Formula	Symmetry	System	Method	Remark	Result
monoclinic HfO2	P21/c	C on O's site next to Si on Hf's site, on the O site with 4 Hf neighbours at a mean 2.20 Å, net spin 1 μB at charge -1 and 0 μB at charge -2	DD-r²SCAN	one charge is never the lowest (negative U); the host also self-traps holes; such values missed their lab check	vertical transition energy for radiative hole capture, initial charge state -2 2.83 eV; E_abs for hole photoemission to the valence band from q = -1 (vertical) 5.05 eV
hydroxylated α-cristobalite SiO2(101) with 4.9 single silanols per nm²	-	reaction O-Fe(C5H5)* + N2H4 → O-Fe(NHNH2)* + CpH (co-reactant's ligand exchange; following O-H* + FeCp2 → O-Fe(C5H5)* + CpH; the grafted Fe is bonded to one O and one OH of the surface), 1.63 nm² slab cell	rev-vdW-DF2//r²SCAN+rVV10	r2SCAN+rVV10 missed its lab check on barriers; a lower path may exist	forward reaction barrier from the adsorbed state 1.32 eV; saddle-point energy relative to the separated reactants 0.26 eV; reverse activation barrier measured from the adsorbed final state 0.77 eV; Ea,overall incl. desorption (largest energy increase from any state to a later one) 1.66 eV